Computed values

Mo2ReS5Se, sheet, -0.8% biaxial strain in its plane | DFT (PBE) | strain energy: 2.242 meV per atom | average in-plane stress σ2D (+ tensile, − compressive): -0.910 N/m